Task: estimate the DFT-r2SCAN result for a (110) slab of cubic Au4Al intermetallic (space group No. 198) (Au-terminated, with Au, Au, Au and AuAl beneath).
Answer: work function 4.89 eV

Q: What does DFT-r2SCAN give for the monoclinic magnesium zinc oxide MgZn7O8 (001) surface (space group No. 8) (Zn2O2-terminated, with Zn2O2 and MgZnO2 beneath, from the bulk band edges)?
A: The ionization energy is 6.24 eV.

Q: What does DFT-HSE06 give for a complex of carbon at the silicon position and carbon at the silicon position in β-trisilicon tetranitride (remark: C_Si–C_Si(-4) may not be converged)?
A: The net spin moment (charge -4) is 0 μB.

Task: estimate the r2SCAN+rVV10 with HSE06 band edges result for magnesium at the indium position in triclinic In2 Se1 Te3 Zn1 (space group No. 1) (Wyckoff 1a (0.48, 0.52, 1.0), at the chemical potential limit that most favors the defect).
Answer: formation energy with Fermi level at valence band top (charge 0) 1.44 eV and formation energy with Fermi level at valence band top (charge -1) 1.48 eV

Q: What does DFT-r2SCAN give for the tetragonal Ga2 Mg1 N4 Si1 (101) surface (space group No. 121) (terminated by a half layer of Mg, with N beneath)?
A: The theoretical gap at face is 1.61 eV.

Task: estimate the r2SCAN with HSE06 band edges result for interstitial H in CaBi2Ta2O9 (space group Cmc21).
Answer: transition level above valence band (+1/-1) 3.61 eV and transition level below conduction band (+1/-1) 0.64 eV

Q: What does r2SCAN with HSE06 band edges give for interstitial H in SrSiN2 (space group P21/c) (in the growth that favours it most)?
A: The formation energy with Fermi level at valence band top (charge +1) is -0.58 eV and the formation energy with Fermi level at valence band top (charge -1) is 4.05 eV.

Task: estimate the DFT-HSE06 result for the tetragonal beryllium phosphinate (001) surface (space group No. 92) (H-terminated, with P beneath, from the bulk band edges).
Answer: ionization energy 7.21 eV

Task: estimate the RPA+ on r2SCAN's orbitals result for O migration by the vacancy mechanism in ZnO (wurtzite, charge +2) (remark: not checked against measurements).
Answer: migration barrier (one hop, over the second shortest distance, 3.24 Å) 1.31 eV

Task: estimate the DFT-r2SCAN result for the (001) surface of LaCrS3 (space group Pnma) (ending in S over La).
Answer: outer atoms move out from slab middle (S) 0.03 Å

Task: estimate the r2SCAN+rVV10 with HSE06 band edges result for a vacancy on the cadmium sublattice in orthorhombic mercury cadmium telluride HgCd2Te3 (space group No. 36) (Δμ at the growth limit of lowest defect ΔH_f) (remark: further charges may be stable).
Answer: formation energy with Fermi level at valence band top (charge +4) 2.22 eV, formation energy with Fermi level at valence band top (charge +3) 1.72 eV, formation energy with Fermi level at valence band top (charge +2) 1.47 eV, formation energy with Fermi level at valence band top (charge +1) 1.70 eV, formation energy with Fermi level at valence band top (charge 0) 1.44 eV and formation energy with Fermi level at valence band top (charge -1) 1.85 eV

Task: estimate the DFT-r2SCAN result for the tetragonal ytterbium osmium silicide YbOs2Si2 (101) surface (space group No. 139) (terminated by a half layer of Yb, with Os beneath).
Answer: work function 3.81 eV

Q: What does DFT-HSE06 give for interstitial sodium diffusion in rhombohedral yttrium oxide fluoride (q=+1)?
A: The migration barrier (within the (0 0 1) plane) is 3.29 eV.

Task: estimate the DFT-r2SCAN result for the (110) surface of TiV3O9 (space group C2/c) (ending in O over O and O).
Answer: work function 6.65 eV

Q: What does r2SCAN+rVV10 give for rhombohedral Br1 F1 H1 La1 (space group No. 166)?
A: The energy above hull is 19 meV/atom, the cohesive energy is 4.77 eV/atom and the density is 5.20 g/cm³.

Q: What does DFT-r2SCAN give for the monoclinic Al2 Cu2 Se3 Te1 (110) surface (space group No. 5) (Te-terminated, with Al beneath, from the bulk band edges)?
A: The ionization energy is 5.22 eV.

Task: estimate the DFT-r2SCAN result for the trigonal O6 Pd1 Sr1 Te1 (11-20) surface (space group No. 149) (terminated by a half layer of O, with a half layer of O and O beneath).
Answer: theoretical gap at face 0.40 eV

Task: estimate the r2SCAN+rVV10 result for trigonal cobalt monoselenide (space group No. 164).
Answer: net moment 0.00 μB/atom

Q: What does r2SCAN with HSE06 band edges give for magnesium at the yttrium position in orthorhombic Br1 O4 Y3 (space group No. 63) (Wyckoff 4c, x = 0, y = 0.38, z = 0.25)?
A: The zero phonon line (electron capture at charge 0) is 4.64 eV, the relaxation energy (electron capture at charge 0) is 1.20 eV, the mean phonon energy (electron capture at charge 0) is 41 meV, the lower bound on the Huang Rhys factor (electron capture at charge 0) is 29.0, the classical barrier to nonradiative capture (electron capture at charge 0) is 2.47 eV and the emission peak if radiative (electron capture at charge 0) is 3.44 eV.

Q: What does r2SCAN with HSE06 band edges give for nitrogen at the sulfur position in orthorhombic Ag1 Cu2 P1 S4 (space group No. 31) (Wyckoff 2a (0, 0.13, 0.59), at the chemical potential limit that most favors the defect) (remark: further charges may be stable)?
A: The formation energy with Fermi level in mid gap is 1.49 eV.

Task: estimate the r2SCAN with HSE06 band edges result for fluorine at the selenium position in rhombohedral S3 Se1 Zn4 (space group No. 160) (remark: further charges may be stable).
Answer: transition level above valence band (+1/-1) 2.01 eV and transition level below conduction band (+1/-1) 0.71 eV

Task: estimate the DFT-r2SCAN result for a (001) slab of orthorhombic La3Cu2Sn2 intermetallic (space group No. 71) (La-terminated, with Sn beneath).
Answer: tensile surface stress averaged over directions 0.4 N/m

Q: What does DFT-r2SCAN give for the (100) surface of MnFeCo6 (space group Amm2) (ending in FeCo3 over MnCo3)?
A: The work function is 4.85 eV.

Task: estimate the DFT-HSE06 result for carbon at the oxygen position in alpha-magnesium sulphate (8f site at (0, 0.25, 0.06)).
Answer: transition level above valence band (+2/+1) 2.47 eV, transition level below conduction band (+2/+1) 5.32 eV, transition level above valence band (+1/0) 3.15 eV, transition level below conduction band (+1/0) 4.64 eV, transition level above valence band (0/-1) 4.80 eV and transition level below conduction band (0/-1) 2.99 eV

Task: estimate the DFT-HSE06 result for a random alloy of Bi2Te2.267Se0.733 (space group R-3m).
Answer: theoretical gap bowing 0.19 eV

Task: estimate the DFT-r2SCAN result for the orthorhombic yttrium nickel germanide YNiGe3 (001) surface (space group No. 65) (terminated by a half layer of YGe, with NiGe2 beneath).
Answer: tensile surface stress averaged over directions 1.1 N/m

Q: What does r2SCAN+rVV10 with HSE06 band edges give for F on Se's site in GeAsSe (space group C2/m) (in the growth that favours it most)?
A: The formation energy with Fermi level at valence band top (charge +1) is 1.02 eV, the formation energy with Fermi level at valence band top (charge 0) is 1.43 eV and the formation energy with Fermi level at valence band top (charge -1) is 1.54 eV.

Task: estimate the DFT-r2SCAN result for the monoclinic thallium indium sulfide TlIn3S5 (001) surface (space group No. 12) (terminated by a half layer of In, with S beneath).
Answer: outer atoms move out from slab middle (In) -1.22 Å

Q: What does r2SCAN+rVV10 with HSE06 band edges give for Cd vacancy in AgCuCdSiTe4 (space group I-4) (in the growth that favours it most) (remark: further charges may be stable)?
A: The formation energy with Fermi level in mid gap is 0.38 eV.

Q: What does DFT-r2SCAN give for the hexagonal lanthanum copper tin sulfide La3CuSnS7 (10-10) surface (space group No. 173) (S-terminated, with S and La beneath)?
A: The outer atoms move out from slab middle (S) is -0.10 Å.

Task: estimate the DFT-r2SCAN result for the (001) surface of Y3Ag4Sn4 (space group Immm) (ending in YSn2 over Y).
Answer: work function 4.53 eV

Q: What does DFT-r2SCAN give for the (0001) surface of SrSiTeO6 (space group P312) (ending in half a plane of Sr over 3 O)?
A: The surface energy is 1.15 J/m2.